At the PBEsol on HSE06 geometries level, selenium replacing arsenic next to a missing gallium atom (Se_As–v_Ga) in AsGa (charge -1, spin 1/2, about Cs symmetry, nucleus: As with 4 Ga at 2.45 to 2.47 Å, 4.15 Å from the atom with the most spin, mean of 2 alike) (remark: probably depends on the cell's size; the isotropic part lacks core polarization; in a test radical the isotropic part was over 25% off the all-electron value) shows a ⁷⁵As isotropic hyperfine coupling constant a_iso of 8.59 MHz and a b(⁷⁵As) (anisotropic hf term, A∥ = a + 2b) of 9.94 MHz.
At the optB86b-vdW on r²SCAN geometries level, calcium replacing aluminum (Ca_Al) in cubic AlRu [Pm-3m, No. 221] (chemical potentials bounded by the elemental phases or spontaneous vacancy formation, competing compounds not considered) (remark: not checked against measurements) shows a heat of solution of bulk calcium at the Ru-rich limit of 2.02 eV and a heat of solution of bulk calcium at the Al-rich limit of 3.28 eV.
At the HSE06 ΔSCF on r²SCAN+rVV10 geometries level, an N atom (bonded to 2 C and Zr, and to Zr of the surface; one of 2 alike) of intact adsorbed Zr(NMe2)4 on OH-terminated m-ZrO₂(-111) (4.5 bridging OH nm⁻²) (surface coverage 0.75 nm⁻²) (remark: not checked against measurements; a bond of the surface opens) shows a change in N 1s binding energy from that of N bonded to 2 C and Zr in tetrakis(dimethylamino)zirconium vapour of -0.40 eV.
At the rev-vdW-DF2 level, Al(CH₃)₂ adsorbed on the mixed aluminum/rhodium-terminated (110) face of RhAl already covered with 3.0 PF₃ species per square nanometer (slab area 1.01 × 10⁻¹⁴ cm² per cell) (remark: this method missed its lab check on clean surfaces) shows a formation energy (reference species: Al(s), CH₄(g), H₂(g)) of -0.16 eV and a ΔΔE_ads vs. clean surface (positive = weaker binding) of -0.04 eV.
According to r²SCAN-D4//ωB97X-D3(BJ), the reactant complex of the gas-phase ligand exchange B(CH3)3 + Si(CH3)3(N(CH3)2) → B(CH3)2(N(CH3)2) + Si(CH3)4 (singlet state) (remark: not checked against measurements) has an enthalpy change from the free reactants at 298 K of -34.7 kJ/mol.
According to LAK on r²SCAN geometries, an O atom (bonded to 2 Ga and 1 Zn; 3.59 Å from the defect) at an O vacancy (charge 0; the missing O was bonded to 2 Ga and 2 Zn; nearest metals Ga at 1.6 Å, Ga at 1.8 Å, Zn at 2.5 Å, Zn at 2.6 Å and Zn at 2.8 Å) in a-Ga-Zn-O (cation ratio Ga:Zn = 2:1) (remark: such values missed their lab check; a learned potential made the glass) has a ¹⁷O quadrupole coupling constant (C_Q) of 3.96 MHz.
At the harmonic transition-state theory on RPBE//rev-vdW-DF2 level, the reaction Ir(acac)3* → Ir(CH3C(O)CC(CH3)O)(acac)2* + H* on Ir(211) precovered with 4.4 Al per nm² (1.82 nm² cell, acac: acetylacetonate) (remark: may be too fast, as any rise to the separated fragments isn't counted) shows a log10 of the reactive sticking probability at 300 °C of -17.7.
At the rev-vdW-DF2 level, the reaction NH3* + O* → NH2* + OH* on Si-terminated Mo5Si3(110) (remark: the barrier may be too low, as DFT didn't follow the whole path) shows a length of the breaking N-H bond in the transition state of 1.55 angstrom, a forming H-O bond distance at the TS of 1.10 angstrom, a magnitude of the imaginary frequency at the transition state in the rigid-slab approximation of 205 1/cm, a q_ads(TS), net Bader charge of -1.47 e and a ZPE correction to the forward barrier of -0.11 eV.